Calculated properties

A freestanding sheet of Hf$_{4}$Se$_{5}$S$_{3}$ was studied in GGA-PBEsol (remark: doubtful: the cell and its end members may not have kept one structure), where its ΔE$_{mix}$ vs. isostructural 2D HfS$_{2}$ and 2D HfSe$_{2}$ equals 0.444 meV atom⁻¹.
A freestanding sheet of Hf$_{4}$SeS$_{7}$ was studied in GGA-PBE (remark: doubtful: the cell and its end members may not have kept one structure), where its ΔE$_{mix}$ vs. isostructural 2D HfS$_{2}$ and 2D HfSe$_{2}$ equals 0.033 meV atom⁻¹.
Within TPSS, a freestanding sheet of HfSeS (remark: doubtful: it includes the strain energy of another functional's geometry) is found to have a ΔE$_{mix}$ vs. isostructural 2D HfS$_{2}$ and 2D HfSe$_{2}$ of 2.131 meV atom⁻¹.